Computed values

DFT-PBEsol run on orthorhombic AgCu4Ti3 in Pmm2 finished: mean density of states in a window of roughly ±0.4 eV centred on E_F = 0.799 states/eV per atom
vdW-DF-cx run on tetragonal Al6CoIrNi4 in I4mm finished: mean density of states in a window of roughly ±0.4 eV centred on E_F = 0.486 states/eV per atom
DFT-HSE06 run on rhombohedral BiLa3O in R-3m, C_{O}, 1 in every 7 substituted finished: mean density of states in a window of roughly ±0.4 eV centred on E_F = 0.812 states/eV per atom
DFT-r2SCAN run on hexagonal Ba4CuMg2Rh in P-6m2, Ag_{Cu}, 1 in every 4 substituted finished: mean density of states in a window of roughly ±0.4 eV centred on E_F = 0.833 states/eV per atom
OFR2 run on trigonal C3HfNbTa in P3m1, B_{C} (site 5 of 6), 1 in every 24 substituted finished: mean density of states in a window of roughly ±0.4 eV centred on E_F = 0.382 states/eV per atom
HISS run on monoclinic BaSb2SnZn in Cc finished: mean density of states in a window of roughly ±0.4 eV centred on E_F = 0.080 states/eV per atom
r²SCAN+rVV10 run on trigonal FeGa3Ge2La3 in P31m, neutral La_{i}, supercell of 27 atoms finished: mean density of states in a window of roughly ±0.4 eV centred on E_F = 0.485 states/eV per atom
DFT-HSE06 run on tetragonal Bi2BrEuO4 in P4/mmm, neutral Eu_{Bi}, supercell of 32 atoms finished: mean density of states in a window of roughly ±0.4 eV centred on E_F = 0.000 states/eV per atom, total spin moment m_s of the cell = 30 Bohr magnetons, largest single-site spin moment (m_max) = 5.982 Bohr magnetons
r²SCAN+SOC run on tetragonal Au2PtZn in P4/mmm, neutral V_{Au}, supercell of 32 atoms finished: mean density of states in a window of roughly ±0.4 eV centred on E_F = 0.214 states/eV per atom
vdW-DF-cx run on cubic AgCa2In in Fm-3m, Hg_{Ag}, 1 in every 8 substituted finished: mean density of states in a window of roughly ±0.4 eV centred on E_F = 0.616 states/eV per atom
DFT-PBEsol run on tetragonal Mo2Ta in I4/mmm, Fe_{Mo}, 1 in every 18 substituted finished: mean density of states in a window of roughly ±0.4 eV centred on E_F = 0.550 states/eV per atom, spin polarization near E_F = 9.80 %, total spin moment m_s of the cell = 0.713 Bohr magnetons, largest single-site spin moment (m_max) = 0.991 Bohr magnetons
DFT-PBEsol run on ScMnFeB2 in I-4m2 finished: mean density of states in a window of roughly ±0.4 eV centred on E_F = 0.636 states/eV per atom, spin polarization near E_F = 27.06 %, largest single-site spin moment (m_max) = 1.467 Bohr magnetons
DFT-PBEsol run on orthorhombic PtTaV2 in Ama2 finished: mean density of states in a window of roughly ±0.4 eV centred on E_F = 1.200 states/eV per atom, formation energy referenced to the Pm-3n phases of V3Pt and Ta3Pt = 26.10 meV per atom
HSEsol run on orthorhombic NbTa11 in Cmmm finished: mean density of states in a window of roughly ±0.4 eV centred on E_F = 1.083 states/eV per atom
HISS run on Sc4CuTe in P21/m, P substituting for Te, 12.5% P finished: mean density of states in a window of roughly ±0.4 eV centred on E_F = 0.605 states/eV per atom
DFT-r2SCAN run on La2CoAl8 in Cmmm, Ga substituting for Al (site 3 of 3), 1 in 24 finished: mean density of states in a window of roughly ±0.4 eV centred on E_F = 0.330 states/eV per atom
vdW-DF2 run on Hf3Pt2PdZnIn2 in Cm finished: mean density of states in a window of roughly ±0.4 eV centred on E_F = 0.428 states/eV per atom
DFT-HSE06 run on monoclinic HfN7TiZr5 in Cm finished: mean density of states in a window of roughly ±0.4 eV centred on E_F = 0.296 states/eV per atom
DFT-PBEsol run on orthorhombic Co3InY3 in Cmcm, neutral Co_{In}, supercell of 42 atoms finished: mean density of states in a window of roughly ±0.4 eV centred on E_F = 0.972 states/eV per atom, spin polarization near E_F = -13.90 %, total spin moment m_s of the cell = 8.211 Bohr magnetons, largest single-site spin moment (m_max) = 1.531 Bohr magnetons
HSE12 run on trigonal Ba2Sn3Zn6 in P31m, neutral Zn_{i}, supercell of 33 atoms finished: mean density of states in a window of roughly ±0.4 eV centred on E_F = 0.158 states/eV per atom
r²SCAN+rVV10 run on orthorhombic Al3W in Pmm2, Mn_{W}, 1 in every 8 substituted finished: mean density of states in a window of roughly ±0.4 eV centred on E_F = 0.316 states/eV per atom, spin polarization near E_F = -11.49 %, total spin moment m_s of the cell = 2.758 Bohr magnetons, largest single-site spin moment (m_max) = 3.181 Bohr magnetons
DFT-r2SCAN run on orthorhombic PdPtRuTa in Pmmm, neutral Pd_{Pt}, supercell of 32 atoms finished: mean density of states in a window of roughly ±0.4 eV centred on E_F = 0.561 states/eV per atom
DFT-HSE06 run on triclinic As2Au3La in P-1 finished: mean density of states in a window of roughly ±0.4 eV centred on E_F = 0.112 states/eV per atom
DFT-PBEsol run on cubic BaO3Os, neutral V_{Ba}, supercell of 35 atoms finished: mean density of states in a window of roughly ±0.4 eV centred on E_F = 0.674 states/eV per atom, spin polarization near E_F = 1.57 %, largest single-site spin moment (m_max) = 0.214 Bohr magnetons